Calculated properties

When La incorporated on the Ca sublattice (La$_{\mathrm{Ca}}$) in CaBr$_{2}$·6H$_{2}$O (space group P321, No. 150) is calculated with r2SCAN+rVV10 with HSE06 band edges (remark: further charges may be stable), the no. of unpaired electrons for defect charge +1 is 0.00 and the no. of unpaired electrons for defect charge 0 is 1. We ran r2SCAN with HSE06 band edges on Ni on Zn's site in Zn2GaO2N (space group Cmc21) (remark: further charges may be stable) and found that its zero-phonon line energy E$_{ZPL}$ for capture of an electron by the defect with charge +1 is 1.46 eV, its lattice reorganization energy λ (e⁻ capture, initial q = +1) is 0.54 eV, its ⟨ħω⟩ (e⁻ capture, initial q = +1) is 67 meV, its lower limit of the Huang-Rhys parameter for electron capture at q = +1 is 8.1, its classical CC-diagram barrier to nonradiative electron trapping by a defect of charge +1 is 0.38 eV and its peak photon energy emitted if electron capture by the +1 charge state is radiative is 0.91 eV. We ran r2SCAN with HSE06 band edges on an Y-on-Cu antisite defect (Y$_{\mathrm{Cu}}$) in CuY$_{3}$GeSe$_{7}$ (space group P6$_{3}$, No. 173) (remark: further charges may be stable) and found that its E(2+/0) - E$_{VBM}$ is 1.87 eV and its E$_{CBM}$ - E(2+/0) is 0.19 eV. When the SnP$_{4}$O$_{11}$ (110) surface (space group Cmce, No. 64) (terminated by O (out of PO$_{2}$), with PO (out of PO$_{2}$) and PO$_{2}$ beneath, from the bulk band edges) is calculated with DFT-r2SCAN, the E$_{vac}$ − E$_{CBM}$ is 2.92 eV. We ran DFT-r2SCAN on the (001) facet of Fe-Ga-Al compound FeGaAl (space group Pmmm, No. 47) (terminated by half a layer of Al, with FeGa beneath) and found that its magnetization integrated within the sphere around each topmost Fe atom is 2.28 μB. We ran DFT-HSE06 on molybdenum diselenide (MoSe$_{2}$) (space group P6$_{3}$/mmc, No. 194) and found that its calculated bandgap in the monolayer limit is 1.90 eV. We ran DFT-HSE06 on the Ag$_{2}$SrSiSe$_{4}$ (010) surface (space group I222, No. 23) (terminated by 2 Se, with SrAg$_{2}$Si beneath, from the bulk band edges) and found that its ionisation energy is 4.92 eV. When the (010) facet of Sr-Pd compound SrPd (space group Cmcm, No. 63) (Sr-terminated, with Pd beneath) is calculated with DFT-r2SCAN, the surface relaxation Δz of the outer Sr atoms (relative to the slab center, outward positive) is 0.02 Å.